Simulation summary

rutile tin dioxide in P4₂/mnm, tetragonal, Ag_{Sn}, charge -1, spin 1, about D2h symmetry, nucleus: Ag with 6 O at 2.12 to 2.14 Å, part of the defect and with the most spin by PBEsol on HSE06 geometries (remark: transition-metal guests' couplings missed their lab check; the orbital term is left out, and may be large) -> ¹⁰⁷Ag dipolar hyperfine coupling T (A∥ = a_iso + 2T) 2.17 MHz
tetragonal strontium titanate in I4/mcm, tetragonal, Ag_{Ti}, charge 0, spin 1/2, about C1 symmetry, nucleus: Ag with 6 O at 1.97 to 2.11 Å, part of the defect and with the most spin by DFT-HSE06 (remark: transition-metal guests' couplings missed their lab check; this charge is never the stable one; some of the distortion may be the host's own; the orbital term is left out, and may be large) -> ¹⁰⁷Ag dipolar hyperfine coupling T (A∥ = a_iso + 2T) -26.3 MHz